Computed values

formula; case; theory; remark; dissociation energy at 0 K [eV]
gas-phase dissociation BCl2(StBu)⁺ → BCl(StBu)⁺ + Cl; -; ωB97M-V//ωB97X-D3(BJ); not checked against measurements; 2.25
gas-phase dissociation BCl2(SMe)⁻ → BCl2⁻ + SMe; -; ωB97M-V//ωB97X-D3(BJ); not checked against measurements; 3.14
gas-phase dissociation GaMe2(acac)⁻ → GaMe(acac) + CH3⁻; acac: acetylacetonato; ωB97M-V//ωB97X-D3(BJ); not checked against measurements; 3.67
gas-phase dissociation Mo(CO)2(PMe3)⁺ → Mo(CO)2 + PMe3⁺; -; ωB97M-V//ωB97X-D3(BJ); "not checked against measurements; a ground state's spin is unsure"; 3.73
the gas-phase dissociation PFBr⁺ → PBr⁺ + F; -; ωB97M-V//ωB97X-D3(BJ); not checked against measurements; 5.23
the gas-phase dissociation Ge(NMe2)3⁻ → Ge(NMe2)2 + NMe2⁻; -; ωB97M-V//ωB97X-D3(BJ); not checked against measurements; 2.40
gas-phase dissociation MoOCl(NEtMe)⁻ → MoOCl⁻ + NEtMe; -; ωB97M-V//ωB97X-D3(BJ); "not checked against measurements; a ground state's spin is unsure"; 3.20
dissociation of MoH(CO)5⁺ into MoH(CO)4⁺ and CO in the gas phase; -; ωB97M-V//ωB97X-D3(BJ); "not checked against measurements; far from the other functionals"; 1.39
removal of one neutral fluorine atom from gaseous NbF2Cl3⁻ to leave NbFCl3⁻; -; ωB97M-V//ωB97X-D3(BJ); not checked against measurements; 5.46
gas-phase dissociation GeCl3(NEtMe)⁺ → GeCl2(NEtMe) + Cl⁺; -; ωB97M-V//ωB97X-D3(BJ); "not checked against measurements; the ion is at best metastable"; 8.43
gas-phase elimination of atomic chlorine from CoCl2(OH2)⁺ yielding CoCl(OH2)⁺; -; ωB97M-V//ωB97X-D3(BJ); not checked against measurements; 1.72
gas-phase dissociation Ti(NEtMe)2⁻ → Ti(NEtMe) + NEtMe⁻; -; ωB97M-V//ωB97X-D3(BJ); "not checked against measurements; spin-contaminated; a ground state's spin is unsure"; 3.29
the gas-phase dissociation GaMe2(SMe)⁺ → GaMe(SMe) + CH3⁺; -; ωB97M-V//ωB97X-D3(BJ); not checked against measurements; 4.57
gas-phase dissociation AgMe⁻ → Ag⁻ + CH3; -; ωB97M-V//ωB97X-D3(BJ); not checked against measurements; 1.22
the gas-phase dissociation WF5(SH)⁻ → WF4(SH) + F⁻; -; ωB97M-V//ωB97X-D3(BJ); not checked against measurements; 4.15
removal of one neutral iodine atom from gaseous CBrI3⁻ to leave CBrI2⁻; -; ωB97M-V//ωB97X-D3(BJ); not checked against measurements; 1.14